* Ta2Pd9Au (space group P4/mmm): r2SCAN unscreened free-electron (Drude) plasma energy 3.03 eV, minimum Drude plasma frequency over polarization directions 2.01 eV, lowest plasmon excitation energy 9.05 eV, solar absorptance of an opaque sample 40 %, daylight transmission at 10 nm thickness 11 %, bandwidth of hyperbolic dispersion 0.00 eV
* Y3Ir2Al9 (space group Immm): r2SCAN unscreened free-electron (Drude) plasma energy 2.84 eV, minimum Drude plasma frequency over polarization directions 2.59 eV, lowest plasmon excitation energy 15.85 eV, negative of the ratio of the real to the imaginary part of the permittivity at 633 nm 0.08, solar absorptance of an opaque sample 43 %, daylight transmission at 10 nm thickness 21 %
* Pd2SbTe3 (space group P-3m1): r2SCAN unscreened free-electron (Drude) plasma energy 4.80 eV, minimum Drude plasma frequency over polarization directions 4.31 eV, lowest plasmon excitation energy 17.55 eV, negative of the ratio of the real to the imaginary part of the permittivity at 633 nm 0.74, solar absorptance of an opaque sample 26 %, daylight transmission at 10 nm thickness 21 %
* tetragonal HfTiSi₂As₂ (space group P4mm): r2SCAN unscreened free-electron (Drude) plasma energy 4.71 eV, minimum Drude plasma frequency over polarization directions 2.47 eV, lowest plasmon excitation energy 19.56 eV, solar absorptance of an opaque sample 48 %, daylight transmission at 10 nm thickness 24 %, bandwidth of hyperbolic dispersion 0.00 eV